Computed values

| Crystal | Symmetry | Case | Method | Result |
|---|---|---|---|---|
| Cr3Ti2HfGe3 | Amm2 | bands: pbesol | PBEsol+Gutzwiller | m*/m_band (Gutzwiller approximation) 1.16; Gutzwiller linear specific-heat coefficient γ per f.u. 53.7 mJ/(mol K²); Gutzwiller rms local moment √⟨m_z²⟩ at the most magnetic site 1.91 Bohr magnetons |
| Sn3Rh4Co2Ti2Li | P-3m1 | bands: pbesol | PBEsol+Gutzwiller | m*/m_band (Gutzwiller approximation) 1.18; Gutzwiller linear specific-heat coefficient γ per f.u. 33.4 mJ/(mol K²); Gutzwiller rms local moment √⟨m_z²⟩ at the most magnetic site 1.49 Bohr magnetons |
| Pd8Pb | I4/mmm | - | r2SCAN+Gutzwiller | m*/m_band (Gutzwiller approximation) 1.02; Gutzwiller rms local moment √⟨m_z²⟩ at the most magnetic site 0.59 Bohr magnetons |